Computed values

Ti$_{3}$MoS$_{8}$ (P$\bar{6}$m2), on the lattice of W3MoS8
functional: TPSS
computed band-gap energy: 0.00 eV

MgSnO$_{2}$ (P4/nmm)
functional: r²SCAN+rVV10
ΔE$_{f}$: -1.94 eV/atom